Calculated properties

crystal, symmetry, method, average volume per atom [Å^3/atom]
Cs3Au2I, C2/c, PBEsol, 49.0